With HISS, we obtain for Si on Ga's site next to a vacancy of O in InGaZnO4 in P2/m (with its cations ordered, on the O site with 1 Ga + 3 In neighbours at a mean 2.15 Å, net spin 0 μB at charge +3 and 1 μB at charge +2) (remark: one charge is never the lowest (negative U); the pair isn't bound at some charges; this method missed its lab check) a (+3/+2) defect level above the top of the valence band of 3.52 eV and a (+3/+2) defect level below the bottom of the conduction band of 0.52 eV.

With ωB97M-V//ωB97X-D3(BJ), we obtain for gaseous AlH(OSiMe3) (name: hydrido(trimethylsiloxo)aluminium) a cation energy change on optimisation from the neutral molecule's geometry (cation isomerises) of -1.21 eV and an energy change of the anion on relaxation from the neutral geometry of -0.43 eV.

With PBE0-D3(BJ)/SMD//B3LYP-D4, we obtain for the aqueous cleavage of the Ge-Si bond of GeH(SiH3)F-SiH3 (a cluster model of SiGe) by HF2⁻ (3 further explicit waters, etchant at 1 mol/L, associative path) (remark: this method missed its lab check) a ΔG(separated reactants → reactant complex) at 25 °C of 26.3 kJ/mol, a relative Gibbs energy of TS1 (Ge-F formation, 25 °C, separated reactants taken as zero) of 44.5 kJ/mol, a free energy of intermediate 1 (adduct) at 25 °C with respect to the separated reactants of 24.6 kJ/mol, a relative Gibbs energy ΔG of INT2 (bond cleaved, incoming group bound to the central atom, 25 °C, separated reactants as zero) of 142.0 kJ/mol, a Gibbs energy ΔG at 25 °C of the third TS referenced to the separated reactants (Ge–F bond formation accompanied by 2 hydrogen transfers) of 146.3 kJ/mol and a free energy of the product complex with respect to the isolated reactants at 25 °C of 5.9 kJ/mol.

Calculations on the reaction Hf(NEtMe)4 → C12H31HfN4* + H* (by C-H scission; Hf(NEtMe)4 = tetrakis(ethylmethylamido)hafnium) at a full inhibitor layer of 3-hexyne (bound by hexyne → C6H9* + ½ H2; 2.7 per nm²) on bare Cu(111) (1.48 nm² cell, gas at 10 Pa) with transition-state theory on r2SCAN+rVV10 (remark: not checked against measurements; a product has no bond to the surface, and might desorb; an unconfirmed saddle; assumes that the H is carried off; the inhibitors move aside, over an unknown barrier; with estimated vibrations) yield a log10 of the net rate per site in s⁻¹ at 150 °C, ignoring competing reactions of -12.4, a log10 of the net rate per site in s⁻¹ at 250 °C, ignoring competing reactions of -10.9 and a log10 of the net rate per site in s⁻¹ at 350 °C, ignoring competing reactions of -9.8.